{"formula": "AuInSb", "sg": "P3m1, no. 156", "case": "neutral v_Au defect, 27-site supercell", "xc": "HSEsol", "density of states within about 0.4 eV of the Fermi energy [states/eV per atom]": 0.436}